First-principles data

[at 0 K, the Pockels tensor] NbTaAg2O6 in C2/m, #12: largest linear electro-optic coefficient at constant strain = 0.00 pm/V, maximum clamped n³r/ε (ε along the applied field) = 0.00 pm/V, n³r^S in the optimum orientation = 0.0 pm/V
[at 0 K, r²SCAN] TaZn4Li3Se8 in P-4, #81: largest linear electro-optic coefficient at constant strain = 4.90 pm/V, maximum clamped electro-optic figure of merit n³r = 67.8 pm/V, maximum clamped n³r/ε (ε along the applied field) = 6.46 pm/V
[at 0 K, r²SCAN] SiS2 in R3, #146: largest linear electro-optic coefficient at constant strain = 3.67 pm/V, n³r^S in the optimum orientation = 33.1 pm/V, maximum clamped n³r/ε (ε along the applied field) = 5.35 pm/V
[at 0 K, r²SCAN] CsOH in Cmc2_1, #36: largest linear electro-optic coefficient at constant strain = 2.81 pm/V, n³r^S in the optimum orientation = 13.1 pm/V, maximum clamped n³r/ε (ε along the applied field) = 1.08 pm/V